Relaxed structures from a DFT study of SiH3 adsorbed on Si-terminated MnP-type RhSi(011) (axes b < a < c) precovered with 12.6 Si per nm²

They can include metastable forms and reference structures, such as a clean host or a free molecule. Learned potentials proposed many of the starting structures, and made any amorphous part.

A slab (H3Rh48Si69), relaxed in rev-vdW-DF2 with the first 48 atoms held:
120
Lattice="13.2151 0 0 -5.5688 11.9845 0 0 0 25" pbc="T T F"
Si 12.645 1.027 6
Si 5.431 1.414 6
Si 7.949 4.023 6
Si 0.735 4.41 6
Si 3.253 7.019 6
Si 9.255 7.406 6
Si -1.443 10.016 6
Si 4.559 10.403 6
Rh 10.353 0.718 6.726
Rh 1.421 2.201 6.726
Rh 5.657 3.714 6.726
Rh 9.94 5.197 6.726
Rh 0.961 6.71 6.726
Rh 5.244 8.194 6.726
Rh -3.735 9.707 6.726
Rh 0.548 11.19 6.726
Rh 3.475 0.243 6.992
Rh 7.711 1.756 6.992
Rh -1.221 3.239 6.992
Rh 3.015 4.752 6.992
Rh 7.298 6.235 6.992
Rh -1.681 7.748 6.992
Rh 2.602 9.231 6.992
Rh 6.838 10.744 6.992
Si 3.701 2.543 7.718
Si 9.702 2.93 7.718
Si -0.995 5.539 7.718
Si 5.006 5.926 7.718
Si 7.524 8.535 7.718
Si 0.31 8.922 7.718
Si 2.828 11.531 7.718
Si -4.386 11.918 7.718
Si 0.161 2.173 8.795
Si 6.162 2.559 8.795
Si 8.68 5.169 8.795
Si 1.466 5.556 8.795
Si 3.984 8.165 8.795
Si -3.23 8.552 8.795
Si -0.712 11.161 8.795
Si 5.289 11.548 8.795
Rh 6.848 0.35 9.521
Rh 11.084 1.863 9.521
Rh 2.152 3.346 9.521
Rh 6.388 4.859 9.521
Rh -2.544 6.343 9.521
Rh 1.692 7.856 9.521
Rh 5.975 9.339 9.521
Rh -3.004 10.852 9.521
Rh 4.216 1.411 9.773
Rh 8.453 2.933 9.825
Rh -0.471 4.406 9.803
Rh 3.764 5.913 9.815
Rh 8.056 7.4 9.794
Rh -0.947 8.904 9.789
Rh 3.343 10.388 9.767
Rh 7.586 11.928 9.756
Si 9.103 0.704 10.531
Si 1.924 1.105 10.479
Si 10.455 4.092 10.489
Si -0.28 6.713 10.523
Si 5.805 7.052 10.505
Si 8.244 9.712 10.465
Si 1.071 10.066 10.478
Si 4.446 3.683 10.553
Si 4.746 9.383 11.546
Si 5.62 0.409 11.575
Si 11.617 0.801 11.569
Si 0.957 3.397 11.607
Si 9.449 6.378 11.633
Si 2.243 6.765 11.577
Si -2.491 9.7 11.58
Si 6.947 3.825 11.668
Rh 3.288 0.053 12.211
Rh 6.768 10.615 12.226
Rh 7.622 1.563 12.4
Rh -1.362 3.061 12.368
Rh 2.925 4.552 12.443
Rh -1.761 7.547 12.417
Rh 2.486 9.097 12.357
Rh 7.164 6.125 12.455
Rh 8.743 8.563 12.54
Rh -0.231 10.084 12.464
Rh 0.686 1.124 12.619
Rh 9.211 4.071 12.562
Rh 0.286 5.57 12.605
Rh 4.489 7.067 12.551
Rh 4.105 11.553 12.637
Rh 4.981 2.59 12.682
Si 1.716 11.289 13.245
Si 2.671 2.296 13.345
Si -2.04 5.328 13.341
Si 0.561 7.937 13.318
Si 6.395 8.409 13.265
Si -4.153 10.861 13.264
Si 9.984 1.833 13.367
Si 5.224 4.863 13.356
Si -0.521 2.22 14.408
Si 1.925 5.504 14.415
Si 5.606 10.433 14.388
Si 6.553 1.423 14.545
Si 3.069 7.706 14.473
Si -1.909 11.286 14.523
Si 3.263 10.067 14.735
Si 7.384 11.903 14.846
Si 9.03 4.91 14.858
Si 7.618 6.815 14.88
Si -1.995 7.756 14.884
Si 4.18 1.534 15.035
Si 8.569 2.61 15.044
Si -0.189 4.497 14.962
Si 5.202 6.497 15.036
Si 9.064 8.647 15.015
Si -0.334 9.528 15.021
Si 1.398 11.159 15.799
Si -2.113 5.591 15.902
Si -3.939 10.832 15.865
H 4.862 3.815 17.133
Si 4.179 2.486 17.19
H 2.77 2.671 17.652
H 4.902 1.592 18.145

A slab (H3Rh48Si69), relaxed in rev-vdW-DF2 with the first 48 atoms held:
120
Lattice="13.2151 0 0 -5.5688 11.9845 0 0 0 25" pbc="T T F"
Si 12.645 1.027 6
Si 5.431 1.414 6
Si 7.949 4.023 6
Si 0.735 4.41 6
Si 3.253 7.019 6
Si 9.255 7.406 6
Si -1.443 10.016 6
Si 4.559 10.403 6
Rh 10.353 0.718 6.726
Rh 1.421 2.201 6.726
Rh 5.657 3.714 6.726
Rh 9.94 5.197 6.726
Rh 0.961 6.71 6.726
Rh 5.244 8.194 6.726
Rh -3.735 9.707 6.726
Rh 0.548 11.19 6.726
Rh 3.475 0.243 6.992
Rh 7.711 1.756 6.992
Rh -1.221 3.239 6.992
Rh 3.015 4.752 6.992
Rh 7.298 6.235 6.992
Rh -1.681 7.748 6.992
Rh 2.602 9.231 6.992
Rh 6.838 10.744 6.992
Si 3.701 2.543 7.718
Si 9.702 2.93 7.718
Si -0.995 5.539 7.718
Si 5.006 5.926 7.718
Si 7.524 8.535 7.718
Si 0.31 8.922 7.718
Si 2.828 11.531 7.718
Si -4.386 11.918 7.718
Si 0.161 2.173 8.795
Si 6.162 2.559 8.795
Si 8.68 5.169 8.795
Si 1.466 5.556 8.795
Si 3.984 8.165 8.795
Si -3.23 8.552 8.795
Si -0.712 11.161 8.795
Si 5.289 11.548 8.795
Rh 6.848 0.35 9.521
Rh 11.084 1.863 9.521
Rh 2.152 3.346 9.521
Rh 6.388 4.859 9.521
Rh -2.544 6.343 9.521
Rh 1.692 7.856 9.521
Rh 5.975 9.339 9.521
Rh -3.004 10.852 9.521
Rh 4.216 1.411 9.773
Rh 8.453 2.933 9.824
Rh -0.471 4.406 9.803
Rh 3.764 5.913 9.815
Rh 8.056 7.4 9.794
Rh -0.947 8.904 9.789
Rh 3.343 10.388 9.767
Rh 7.586 11.928 9.756
Si 9.103 0.704 10.531
Si 1.924 1.104 10.479
Si 10.455 4.092 10.489
Si -0.279 6.713 10.523
Si 5.805 7.052 10.505
Si 8.244 9.712 10.465
Si 1.071 10.066 10.478
Si 4.446 3.684 10.552
Si 4.746 9.383 11.546
Si 5.62 0.409 11.575
Si 11.617 0.801 11.569
Si 0.957 3.397 11.606
Si 9.449 6.378 11.633
Si 2.243 6.765 11.577
Si -2.491 9.701 11.58
Si 6.947 3.825 11.668
Rh 3.288 0.054 12.211
Rh 6.769 10.616 12.227
Rh 7.622 1.563 12.4
Rh -1.362 3.061 12.368
Rh 2.926 4.552 12.443
Rh -1.761 7.547 12.416
Rh 2.486 9.097 12.358
Rh 7.164 6.126 12.455
Rh 8.743 8.563 12.541
Rh -0.23 10.084 12.464
Rh 0.686 1.125 12.619
Rh 9.211 4.071 12.562
Rh 0.286 5.57 12.605
Rh 4.489 7.067 12.551
Rh 4.104 11.552 12.636
Rh 4.981 2.59 12.682
Si 1.716 11.289 13.245
Si 2.67 2.297 13.345
Si -2.041 5.329 13.34
Si 0.561 7.937 13.318
Si 6.395 8.41 13.265
Si -4.153 10.861 13.265
Si 9.984 1.833 13.367
Si 5.224 4.863 13.356
Si -0.523 2.22 14.408
Si 1.925 5.503 14.415
Si 5.606 10.432 14.388
Si 6.553 1.424 14.544
Si 3.068 7.706 14.473
Si -1.91 11.287 14.525
Si 3.262 10.067 14.735
Si 7.383 11.903 14.845
Si 9.029 4.91 14.858
Si 7.618 6.816 14.882
Si -1.993 7.755 14.884
Si 4.18 1.535 15.034
Si 8.568 2.611 15.044
Si -0.191 4.496 14.961
Si 5.2 6.496 15.036
Si 9.065 8.646 15.016
Si -0.334 9.53 15.022
Si 1.398 11.16 15.798
Si -2.114 5.59 15.901
Si -3.94 10.832 15.864
H 4.879 3.816 17.127
Si 4.185 2.493 17.187
H 2.778 2.695 17.647
H 4.899 1.596 18.145

A slab (H3Rh48Si69), relaxed in rev-vdW-DF2 with the first 48 atoms held:
120
Lattice="13.2151 0 0 -5.5688 11.9845 0 0 0 25" pbc="T T F"
Si 12.645 1.027 6
Si 5.431 1.414 6
Si 7.949 4.023 6
Si 0.735 4.41 6
Si 3.253 7.019 6
Si 9.255 7.406 6
Si -1.443 10.016 6
Si 4.559 10.403 6
Rh 10.353 0.718 6.726
Rh 1.421 2.201 6.726
Rh 5.657 3.714 6.726
Rh 9.94 5.197 6.726
Rh 0.961 6.71 6.726
Rh 5.244 8.194 6.726
Rh -3.735 9.707 6.726
Rh 0.548 11.19 6.726
Rh 3.475 0.243 6.992
Rh 7.711 1.756 6.992
Rh -1.221 3.239 6.992
Rh 3.015 4.752 6.992
Rh 7.298 6.235 6.992
Rh -1.681 7.748 6.992
Rh 2.602 9.231 6.992
Rh 6.838 10.744 6.992
Si 3.701 2.543 7.718
Si 9.702 2.93 7.718
Si -0.995 5.539 7.718
Si 5.006 5.926 7.718
Si 7.524 8.535 7.718
Si 0.31 8.922 7.718
Si 2.828 11.531 7.718
Si -4.386 11.918 7.718
Si 0.161 2.173 8.795
Si 6.162 2.559 8.795
Si 8.68 5.169 8.795
Si 1.466 5.556 8.795
Si 3.984 8.165 8.795
Si -3.23 8.552 8.795
Si -0.712 11.161 8.795
Si 5.289 11.548 8.795
Rh 6.848 0.35 9.521
Rh 11.084 1.863 9.521
Rh 2.152 3.346 9.521
Rh 6.388 4.859 9.521
Rh -2.544 6.343 9.521
Rh 1.692 7.856 9.521
Rh 5.975 9.339 9.521
Rh -3.004 10.852 9.521
Rh 4.216 1.411 9.773
Rh 8.453 2.933 9.825
Rh -0.471 4.406 9.803
Rh 3.764 5.913 9.815
Rh 8.056 7.4 9.794
Rh -0.948 8.904 9.789
Rh 3.343 10.388 9.767
Rh 7.586 11.928 9.756
Si 9.103 0.704 10.532
Si 1.925 1.104 10.479
Si 10.455 4.092 10.489
Si -0.28 6.714 10.523
Si 5.805 7.052 10.505
Si 8.244 9.712 10.465
Si 1.071 10.066 10.478
Si 4.446 3.684 10.553
Si 4.747 9.384 11.546
Si 5.62 0.409 11.575
Si 11.617 0.802 11.569
Si 0.958 3.397 11.607
Si 9.45 6.378 11.633
Si 2.244 6.765 11.577
Si -2.491 9.701 11.58
Si 6.946 3.825 11.668
Rh 3.288 0.053 12.212
Rh 6.768 10.616 12.227
Rh 7.622 1.563 12.402
Rh -1.362 3.061 12.368
Rh 2.926 4.553 12.444
Rh -1.761 7.547 12.419
Rh 2.487 9.097 12.358
Rh 7.164 6.126 12.454
Rh 8.743 8.564 12.541
Rh -0.23 10.084 12.464
Rh 0.687 1.125 12.619
Rh 9.211 4.071 12.562
Rh 0.286 5.57 12.605
Rh 4.489 7.067 12.552
Rh 4.104 11.553 12.636
Rh 4.981 2.591 12.683
Si 1.716 11.29 13.245
Si 2.67 2.297 13.345
Si -2.041 5.328 13.341
Si 0.562 7.937 13.316
Si 6.395 8.409 13.265
Si -4.154 10.862 13.265
Si 9.985 1.833 13.367
Si 5.225 4.864 13.356
Si -0.521 2.22 14.408
Si 1.922 5.505 14.415
Si 5.605 10.433 14.388
Si 6.553 1.424 14.547
Si 3.068 7.706 14.473
Si -1.911 11.286 14.526
Si 3.261 10.067 14.735
Si 7.383 11.903 14.845
Si 9.027 4.911 14.856
Si 7.615 6.815 14.882
Si -1.998 7.756 14.885
Si 4.18 1.534 15.034
Si 8.568 2.611 15.044
Si -0.192 4.497 14.961
Si 5.197 6.495 15.037
Si 9.06 8.648 15.018
Si -0.336 9.527 15.021
Si 1.396 11.159 15.798
Si -2.116 5.591 15.901
Si -3.94 10.833 15.866
H 4.779 3.853 17.109
Si 4.154 2.497 17.184
H 2.741 2.633 17.649
H 4.917 1.644 18.145

A slab (H3Rh48Si69), relaxed in rev-vdW-DF2 with the first 48 atoms held:
120
Lattice="13.2151 0 0 -5.5688 11.9845 0 0 0 25" pbc="T T F"
Si 12.645 1.027 6
Si 5.431 1.414 6
Si 7.949 4.023 6
Si 0.735 4.41 6
Si 3.253 7.019 6
Si 9.255 7.406 6
Si -1.443 10.016 6
Si 4.559 10.403 6
Rh 10.353 0.718 6.726
Rh 1.421 2.201 6.726
Rh 5.657 3.714 6.726
Rh 9.94 5.197 6.726
Rh 0.961 6.71 6.726
Rh 5.244 8.194 6.726
Rh -3.735 9.707 6.726
Rh 0.548 11.19 6.726
Rh 3.475 0.243 6.992
Rh 7.711 1.756 6.992
Rh -1.221 3.239 6.992
Rh 3.015 4.752 6.992
Rh 7.298 6.235 6.992
Rh -1.681 7.748 6.992
Rh 2.602 9.231 6.992
Rh 6.838 10.744 6.992
Si 3.701 2.543 7.718
Si 9.702 2.93 7.718
Si -0.995 5.539 7.718
Si 5.006 5.926 7.718
Si 7.524 8.535 7.718
Si 0.31 8.922 7.718
Si 2.828 11.531 7.718
Si -4.386 11.918 7.718
Si 0.161 2.173 8.795
Si 6.162 2.559 8.795
Si 8.68 5.169 8.795
Si 1.466 5.556 8.795
Si 3.984 8.165 8.795
Si -3.23 8.552 8.795
Si -0.712 11.161 8.795
Si 5.289 11.548 8.795
Rh 6.848 0.35 9.521
Rh 11.084 1.863 9.521
Rh 2.152 3.346 9.521
Rh 6.388 4.859 9.521
Rh -2.544 6.343 9.521
Rh 1.692 7.856 9.521
Rh 5.975 9.339 9.521
Rh -3.004 10.852 9.521
Rh 4.216 1.411 9.773
Rh 8.453 2.933 9.825
Rh -0.471 4.406 9.803
Rh 3.764 5.913 9.815
Rh 8.056 7.4 9.794
Rh -0.947 8.904 9.789
Rh 3.343 10.388 9.767
Rh 7.586 11.928 9.756
Si 9.103 0.704 10.532
Si 1.924 1.104 10.479
Si 10.455 4.092 10.49
Si -0.28 6.713 10.523
Si 5.805 7.052 10.504
Si 8.245 9.712 10.465
Si 1.071 10.066 10.478
Si 4.446 3.683 10.553
Si 4.746 9.383 11.546
Si 5.62 0.409 11.576
Si 11.617 0.802 11.569
Si 0.957 3.397 11.607
Si 9.449 6.378 11.633
Si 2.243 6.766 11.577
Si -2.491 9.701 11.58
Si 6.947 3.825 11.668
Rh 3.288 0.054 12.211
Rh 6.768 10.615 12.225
Rh 7.622 1.563 12.401
Rh -1.362 3.061 12.369
Rh 2.926 4.553 12.443
Rh -1.761 7.547 12.417
Rh 2.486 9.097 12.358
Rh 7.164 6.126 12.454
Rh 8.743 8.563 12.541
Rh -0.23 10.085 12.464
Rh 0.686 1.124 12.619
Rh 9.211 4.071 12.563
Rh 0.286 5.57 12.605
Rh 4.489 7.068 12.55
Rh 4.104 11.553 12.637
Rh 4.981 2.591 12.682
Si 1.716 11.29 13.246
Si 2.67 2.297 13.345
Si -2.04 5.329 13.341
Si 0.561 7.937 13.318
Si 6.395 8.41 13.265
Si -4.154 10.861 13.265
Si 9.984 1.833 13.367
Si 5.225 4.864 13.356
Si -0.52 2.22 14.408
Si 1.924 5.505 14.414
Si 5.606 10.434 14.387
Si 6.553 1.425 14.546
Si 3.069 7.706 14.473
Si -1.909 11.286 14.524
Si 3.263 10.068 14.736
Si 7.384 11.904 14.847
Si 9.03 4.911 14.858
Si 7.62 6.817 14.88
Si -1.993 7.755 14.884
Si 4.18 1.533 15.034
Si 8.569 2.611 15.044
Si -0.19 4.497 14.962
Si 5.203 6.498 15.034
Si 9.066 8.647 15.016
Si -0.333 9.53 15.023
Si 1.398 11.161 15.799
Si -2.114 5.591 15.902
Si -3.939 10.832 15.865
H 4.775 3.856 17.107
Si 4.165 2.493 17.185
H 2.754 2.611 17.665
H 4.947 1.648 18.137
